crystal, space group, method, remark, B/G, longitudinal acoustic velocity [km s⁻¹], transverse wave speed c_T [km s⁻¹], average speed of sound [km s⁻¹], Debye temperature θ_D [K], minimum lattice thermal conductivity κ_min [W/mK]
Ca3YPt4, I4/mmm, r2SCAN, "metallic, and in good metals electrons carry most of the heat", 2.40, 3.66, 1.89, 2.12, 229, 0.55
trigonal Ba₃PdTe₂O₉, P3̄m1, r2SCAN, -, 2.09, 5.46, 2.95, 3.29, 399, 1.0
Sr2MgAg2, C2/m, r2SCAN, "metallic, and in good metals electrons carry most of the heat", 2.51, 3.17, 1.62, 1.81, 174, 0.37
orthorhombic Ca₂NiCuSn₄, Amm2, r2SCAN, "metallic, and in good metals electrons carry most of the heat", 2.43, 4.02, 2.07, 2.32, 242, 0.56